Computed values

According to r²SCAN+rVV10, WNi$_8$ (I4/mmm, #139) has an electronic DOS in a window of about ±0.2 eV centered on the Fermi energy of 1.168 states/eV per atom. At the MACE-MPA-0 (machine-learned potential) level, Ir5CoAl4 (P4/mmm) (+1% biaxial strain in the (001) plane) shows an E$_{strain}$ of 2.238 meV/atom and a ⟨σ$_∥$⟩ (tension positive) of 2.648 GPa. According to r2SCAN, MnNiZn$_6$ (Fm-3m, #225) (remark: not the ground state) has a cell volume per atom of 13.2 A^3/atom. At the MACE-MPA-0+D3(BJ) (machine-learned potential) level, Na2UO3 (C2/m) shows a cell volume per atom of 13.9 A^3/atom. At the r2SCAN level, In4Ga3AlAs8 (P-4m2) shows a conduction-band effective mass of 0.04 mₑ. At the DD-r²SCANH level, KFeF$_6$ (R-3, #148) (remark: doubtful: the result may have an error that comes from the set-up or the analysis) shows a threshold energy for strong absorption (10 per micrometer) of 5.498 eV, a reflectivity at 589 nm of 5.679 %, a refractive index at 589 nm of 1.626, an extinction coefficient at 589 nm of 0.000, a refractive index at 193 nm of 1.275 and an extinction coefficient at 193 nm of 1.073. According to r2SCAN, Hg$_4$SeS$_3$ (Cmmm, #65) has an electronic DOS in a window of about ±0.2 eV centered on the Fermi energy of 0.441 states/eV per atom. At the MACE-MPA-0 (machine-learned potential) level, BaCrS2 (P4/nmm) (-1.5% biaxial strain in the (001) plane) shows a cell volume per atom of 24.1 A^3/atom. According to HSE06, Pt$_2$Ni$_2$AgRu$_3$ (I4mm, #107) (on the lattice of Pt2Ni2CuRu3) has an electronic DOS in a window of about ±0.2 eV centered on the Fermi energy of 0.840 states/eV per atom. According to vdW-DF-cx, MoWO$_5$ (C2/c, #15) has an electronic DOS in a window of about ±0.4 eV centered on the Fermi energy of 0.460 states/eV per atom. At the GAM level, Sr$_4$Te$_3$ (R-3m, #166) (-1.6% uniaxial strain along [1-100]) shows a cell volume per atom of 43.0 A^3/atom. According to r2SCAN, Zr6IrBiSb (P-6) has a lattice parameter a of 7.929 angstrom, a lattice parameter c of 3.679 angstrom, a mass density of 8.874 g/cm3 and a nearest-neighbor distance averaged over all atoms of 2.866 angstrom. According to r2SCAN, Cd$_2$SnSeTe$_2$ (Immm, #71) (on the lattice of Pb2SnSeTe2) has a calculated band gap E$_g$ of 0.00 eV. According to PBEsol, TiAl2Pt (P4/mmm) has a mass density of 8.301 g/cm3, a nearest-neighbor distance averaged over all atoms of 2.736 angstrom, a lattice parameter a of 3.974 angstrom, a lattice parameter c of 3.762 angstrom and an Al-site bond length averaged over the 12 nearest neighbours of 2.761 angstrom. At the PBEsol level, Cs$_3$RhClF$_5$ (Cm, #8) (on the lattice of Rb3RhClF5) shows a calculated band gap E$_g$ of 1.88 eV. At the rVV10 level, C$_{26}$H$_{12}$S$_8$ (P-1, #2) (at 1 GPa) (remark: doubtful) shows a hole effective mass (harmonic mean over directions) of 0.926 mₑ. According to HSE06, LaAg$_5$ (F-43m, #216) has an E$_f$ of -0.20 eV per atom. At the r2SCAN level, WOS (P4/nmm) shows an elastic stiffness c33 of 39.43 GPa, an elastic stiffness c44 of 2.13 GPa and a polycrystalline Poisson's ratio ν (Hill average) of 0.345. According to PBEsol+DMFT, SrMoPO$_2$ (P4/mmm, #123) has a largest persistent d-electron local moment in the paramagnet of 0.189 μB, a largest equal-time local magnetic moment of any d shell of 1.722 μB and a quasiparticle mass renormalisation of 1.150. At the PBEsol level, A-type Eu$_2$O$_3$ (P-3m1, #164) shows an electronic DOS in a window of about ±0.2 eV centered on the Fermi energy of 1.747 states/eV per atom, a spin polarization near the Fermi level of 100 % and a largest on-site spin moment of 6.046 μB. According to r2SCAN, CClN (Pmmn, #59) (at 4.5 GPa) has a calculated band gap E$_g$ of 5.46 eV. According to r²SCAN+SOC, In$_7$Pb$_5$ (Pmm2, #25) has an electronic DOS in a window of about ±0.4 eV centered on the Fermi energy of 0.444 states/eV per atom. At the PBEsol level, CoCu (P-3m1, #164) shows a net magnetic moment μ of 0.79 Bohr magnetons per atom. According to r2SCAN, ZrTaSi (P-62m) has an electronic DOS in a window of about ±0.2 eV centered on the Fermi energy of 0.895 states/eV per atom. At the r2SCAN level, AuAlTe$_2$ (I-42d, #122) shows an E$_f$ of -0.36 eV per atom. At the LDA level, Pb$_3$YTe$_4$ (Cmmm, #65) shows an electronic DOS in a window of about ±0.2 eV centered on the Fermi energy of 0.650 states/eV per atom. According to r2SCAN, Hf$_3$Zr$_2$VN$_6$ (P3m1, #156) (+1% biaxial strain in the (0001) plane) has an out-of-plane strain normal to (0001) of -0.480 %. At the PBEsol level, ScAlBr$_6$ (Fm-3m, #225) shows a polycrystalline Poisson's ratio ν (Hill average) of 0.259, a longitudinal sound velocity v$_l$ (polycrystalline) of 4.451 km s⁻¹, a polycrystalline transverse sound velocity of 2.537 km s⁻¹ and a Debye temperature Θ$_D$ from the average sound velocity of 261.1 K. According to r2SCAN, Ni2Cu3 (Immm) has an electronic DOS in a window of about ±0.2 eV centered on the Fermi energy of 0.880 states/eV per atom and a largest on-site spin moment of 0.480 μB. At the LDA level, LiCaCl$_3$ (Cmc2$_1$, #36) (+3.38% shear strain between [001] and [010]) shows a calculated minimum direct band gap of 5.123 eV. According to PBEsol, a 2D sheet of NbSe$_2$Cl$_2$ has an ionization potential of 5.21 eV. At the BEEF-vdW level, PtPd$_2$Zn$_6$ (C2/m, #12) shows an electronic DOS in a window of about ±0.2 eV centered on the Fermi energy of 0.251 states/eV per atom.